Simulation summary

Pca2₁ HfO$_2$ with 6.25% In on cation sites, compensated by vacancies on 1.56% of O sites, cell and ions relaxed to zero stress, single Hf$_{30}$In$_2$O$_{63}$ SQS cell, single-domain state, 1 along the long axis, 3 along P measured from the fluorite phase by LDA (remark: not checked against measurements) → piezoelectric coefficient e$_{33}$ -1.26 C/m2, piezoelectric coefficient e$_{31}$ -1.12 C/m2, piezoelectric coefficient e$_{32}$ -1.16 C/m2, piezoelectric coefficient e$_{15}$ -0.07 C/m2, piezoelectric coefficient e$_{24}$ 0.67 C/m2
the reaction SiCl* + H* → HCl* + Si* on Si-terminated NiSi2(111) by harmonic transition-state theory on rev-vdW-DF2 (remark: this method missed its lab check on barriers) → log10(k$_f$/s⁻¹) at 200 °C, per site at unit coverages 1.0, log10(k$_f$/s⁻¹) at 300 °C, per site at unit coverages 3.1, log10(k$_f$/s⁻¹) at 400 °C, per site at unit coverages 4.6, log10 of the reverse reaction rate per site in s⁻¹ at unit coverages and 300 °C 9.1
Σ19 [1$\bar{1}$0](116) symmetric tilt boundary in face-centred cubic Rh by RPBE (remark: the same calculation in r2SCAN missed its lab check) → excess energy of the grain boundary per unit area 1.257 J m⁻²
sphalerite-type ZnS(110) with a 2:1 mix of molecular and dissociated (SH + H) H$_2$S, totaling one molecule per surface Zn, band of the S-H stretch of SH2 bonded to Zn (the 2nd highest in wavenumber of 6 such; 3 modes per cell), supercell cross-section 1.2 nm² by rev-vdW-DF2 → average bond length for the stretching mode 1.377 Å